Computed values

gas-phase electron–WF2Cl collision process yielding the WF2⁺ fragment ion, a neutral Cl atom and 2 free electrons
functional: CCSD(T)//ωB97X-D3(BJ)
remark: not checked against measurements
thermodynamic energy threshold E_thr at 0 K: 12.43 eV

gas-phase ion-pair formation e⁻ + MoCp(CO)2 → Mo(CO)2⁺ + Cp⁻ + e⁻
functional: r²SCAN-D4//ωB97X-D3(BJ)
remark: not checked against measurements
thermodynamic energy threshold E_thr at 0 K: 9.84 eV

dissociative electron ionisation of isolated CF3CHFCHF2 (products: CF3CHF, CHF2⁺, 2 e⁻), parent molecule: 1,1,1,2,3,3-hexafluoropropane
functional: ωB97M-V//ωB97X-D3(BJ)
thermodynamic energy threshold E_thr at 0 K: 12.51 eV

gas-phase dissociative electron attachment e⁻ + Ti(iPr)(OMe)3 → Ti(iPr)(OMe)2 + OCH3⁻
functional: B2GP-PLYP-D3(BJ)//ωB97X-D3(BJ)
remark: not checked against measurements
thermodynamic energy threshold E_thr at 0 K: 3.13 eV

OH⁻ formation from SO(OH) by gas-phase DEA with loss of neutral SO
functional: PBE0-D3(BJ)//ωB97X-D3(BJ)
remark: not checked against measurements
thermodynamic energy threshold E_thr at 0 K: 1.29 eV

electron-attachment-induced cleavage of vapor-phase SiBr3I into neutral SiBr3 and the atomic iodine anion
functional: CCSD(T)//ωB97X-D3(BJ)
remark: not checked against measurements
thermodynamic energy threshold E_thr at 0 K: -0.02 eV

dissociative electron attachment to gas-phase MoOF yielding MoO⁻ + F
functional: CCSD(T)//ωB97X-D3(BJ)
remark: not checked against measurements; some of this molecule's thresholds have a large triples correction; a ground state's spin is unsure
thermodynamic energy threshold E_thr at 0 K: 4.82 eV

the gas-phase ion-pair formation e⁻ + Al(acac) → Al⁺ + acac⁻ + e⁻, acac: acetylacetonato
functional: B2GP-PLYP-D3(BJ)//ωB97X-D3(BJ)
remark: not checked against measurements
thermodynamic energy threshold E_thr at 0 K: 8.32 eV

the gas-phase dissociative electron attachment e⁻ + AlH2(NiPr2) → AlH(NiPr2) + H⁻
functional: B2GP-PLYP-D3(BJ)//ωB97X-D3(BJ)
remark: not checked against measurements
thermodynamic energy threshold E_thr at 0 K: 3.05 eV

gas-phase dissociative ionization e⁻ + Ir(hfac)(cod) → Ir(cod) + hfac⁺ (rearranged) + 2 e⁻, cod: 1,5-cyclooctadiene, hfac: hexafluoroacetylacetonato
functional: PBE0-D3(BJ)//ωB97X-D3(BJ)
remark: not checked against measurements
thermodynamic energy threshold E_thr at 0 K: 15.43 eV

NH2⁻ formation from BH(NH2) by gas-phase DEA with loss of neutral BH
functional: ωB97M-V//ωB97X-D3(BJ)
remark: not checked against measurements
thermodynamic energy threshold E_thr at 0 K: 4.34 eV

electron-attachment-induced cleavage of vapor-phase AlCl(PH3) into neutral Al(PH3) and the atomic chlorine anion
functional: ωB97M-V//ωB97X-D3(BJ)
remark: not checked against measurements
thermodynamic energy threshold E_thr at 0 K: 1.57 eV

the gas-phase dissociative ionization e⁻ + OiPr → iPr⁺ + O + 2 e⁻, parent molecule: isopropoxyl radical
functional: B2GP-PLYP-D3(BJ)//ωB97X-D3(BJ)
remark: not checked against measurements
thermodynamic energy threshold E_thr at 0 K: 11.12 eV

reaction SnCl2I(g) + e⁻ → SnClI⁺(g) + Cl⁻(g) + e⁻
functional: B2GP-PLYP-D3(BJ)//ωB97X-D3(BJ)
remark: not checked against measurements
thermodynamic energy threshold E_thr at 0 K: 7.56 eV

gas-phase dissociative ionization e⁻ + SeCl(OMe) → Se(OMe)⁺ + Cl + 2 e⁻
functional: B2GP-PLYP-D3(BJ)//ωB97X-D3(BJ)
remark: not checked against measurements
thermodynamic energy threshold E_thr at 0 K: 11.22 eV

gas-phase dissociative electron attachment e⁻ + IrCp(N2) → IrCp⁻ + N2
functional: ωB97M-V//ωB97X-D3(BJ)
remark: not checked against measurements
thermodynamic energy threshold E_thr at 0 K: 0.29 eV

the gas-phase dissociative ionization e⁻ + MoMeF3 → MoF3 + CH3⁺ + 2 e⁻
functional: CCSD(T)//ωB97X-D3(BJ)
remark: not checked against measurements
thermodynamic energy threshold E_thr at 0 K: 12.05 eV

gas-phase dissociative electron attachment e⁻ + Se(NHMe)2 → Se(NHMe)⁻ + NHMe
functional: B2GP-PLYP-D3(BJ)//ωB97X-D3(BJ)
remark: not checked against measurements
thermodynamic energy threshold E_thr at 0 K: 0.75 eV

gas-phase dissociative ionization e⁻ + Rh(acac)(CO) → Rh(acac)⁺ + CO + 2 e⁻, acac: acetylacetonato
functional: B2GP-PLYP-D3(BJ)//ωB97X-D3(BJ)
remark: not checked against measurements
thermodynamic energy threshold E_thr at 0 K: 9.40 eV

gas-phase dissociative ionization e⁻ + Ni(CO)3(thf) → Ni(CO)3 + THF⁺ + 2 e⁻, thf: tetrahydrofuran
functional: ωB97M-V//ωB97X-D3(BJ)
remark: not checked against measurements
thermodynamic energy threshold E_thr at 0 K: 9.59 eV

gas-phase EI fragmentation pathway AgCl(CO) + e⁻ → Ag(CO) + Cl⁺ + 2e⁻
functional: PBE0-D3(BJ)//ωB97X-D3(BJ)
remark: not checked against measurements
thermodynamic energy threshold E_thr at 0 K: 17.15 eV

gas-phase dissociative ionization e⁻ + Si(iPr)3 → Si(iPr)2 + iPr⁺ + 2 e⁻
functional: B2GP-PLYP-D3(BJ)//ωB97X-D3(BJ)
remark: not checked against measurements
thermodynamic energy threshold E_thr at 0 K: 9.72 eV

gas-phase dissociative electron attachment e⁻ + 2-C4F8 → CF3CFCCF3⁻ + F, parent molecule: (E)-octafluoro-2-butene
functional: B2GP-PLYP-D3(BJ)//ωB97X-D3(BJ)
remark: not checked against measurements
thermodynamic energy threshold E_thr at 0 K: 1.71 eV

the gas-phase ion-pair formation e⁻ + ZnI → Zn⁺ + I⁻ + e⁻
functional: PBE0-D3(BJ)//ωB97X-D3(BJ)
remark: not checked against measurements
thermodynamic energy threshold E_thr at 0 K: 7.54 eV